[HSE06] Si2N2O [Cmc21], F on O's site next to a vacancy of O (remark: shallow levels aren't counted): max. stable charge state = 3 e, lowest stable charge state = -2 e
[r²SCAN+rVV10] (010)-oriented C4H6ClCuN10 surface [P2/c], Cl termination above a half-occupied layer of H and 2 C, from the bulk band edges: electron affinity = 5.38 eV